DFT results

Task: estimate the r2SCAN+rVV10 result for a (01-12)-oriented CdHgO<sub>2</sub> surface in R-3m.
Answer: γ<sub>surf</sub> 0.59 J m-2

Q: What does r2SCAN give for a (12-1)-oriented Pt<sub>2</sub>Ni<sub>13</sub> surface in P-1?
A: The γ<sub>surf</sub> is 1.94 J m-2.

Task: estimate the r2SCAN result for a (001)-oriented MnW<sub>3</sub>Si<sub>8</sub> surface in P4/mmm.
Answer: γ<sub>surf</sub> 2.42 J m-2

Task: estimate the r2SCAN result for a (10-17)-oriented ScY<sub>2</sub>O<sub>3</sub>N surface in R3m.
Answer: γ<sub>surf</sub> 1.24 J m-2

Task: estimate the r2SCAN+rVV10 result for the (101) surface of NaSb in P21/c.
Answer: γ<sub>surf</sub> 0.32 J m-2

Task: estimate the r2SCAN result for a (20-1)-oriented Fe<sub>9</sub>Ge surface in C2.
Answer: γ<sub>surf</sub> 2.05 J m-2

Task: estimate the r2SCAN result for a (310)-oriented Be<sub>4</sub>KP<sub>3</sub> surface in P-43m.
Answer: γ<sub>surf</sub> 0.51 J m-2

Task: estimate the r2SCAN result for a (10-1)-oriented Ga<sub>7</sub>Ni<sub>12</sub>GeAs<sub>4</sub> surface in Pm (no spin).
Answer: γ<sub>surf</sub> 1.52 J m-2

Task: estimate the r2SCAN+rVV10 result for the (0001) surface of Sn2Sb in R-3m.
Answer: γ<sub>surf</sub> 0.24 J m-2

Q: What does r2SCAN give for a (01-18)-oriented BeFe<sub>4</sub>V<sub>2</sub>Si surface in R-3m (no spin)?
A: The γ<sub>surf</sub> is 3.37 J m-2.

Task: estimate the r2SCAN result for a (20-23)-oriented CrAs surface in P6<sub>3</sub>/mmc.
Answer: γ<sub>surf</sub> 1.34 J m-2

Q: What does r2SCAN give for a (201)-oriented SnAuCu<sub>2</sub> surface in Pmmn?
A: The γ<sub>surf</sub> is 0.72 J m-2.

Task: estimate the r2SCAN result for the (20-21) surface of Co3Pd3GeSi2 in P-62m.
Answer: γ<sub>surf</sub> 1.52 J m-2

Q: What does r2SCAN give for a (001)-oriented BeV<sub>12</sub>Nb<sub>4</sub>SiB<sub>8</sub> surface in P4/mcc?
A: The γ<sub>surf</sub> is 2.99 J m-2.

Q: What does r2SCAN+rVV10 give for a (100)-oriented Be<sub>4</sub>P<sub>2</sub>S surface in P4<sub>2</sub>/nmc?
A: The γ<sub>surf</sub> is 0.99 J m-2.

Q: What does r2SCAN give for a (210)-oriented Fe<sub>7</sub>Si surface in Pm-3?
A: The γ<sub>surf</sub> is 2.24 J m-2.